* bare Co(0001), surface Co atom (bonded to 9 Co, and to Si and Cl of the adsorbate; 0.1 Å above the adsorbate-free surface's top heavy atom) beside reacted SiHCl3 (split into Cl2Si (on Co), H (on Co) and Cl (on Co)), coverage 1.19 per nm²: r²SCAN+rVV10 (remark: other products may be lower) shortest Co-Co bond distance 2.41 Å, maximum Co–Co bond length 2.53 Å, Co–Si bond length to the adsorbate 2.52 Å, Co–Cl bond length to the adsorbate 2.54 Å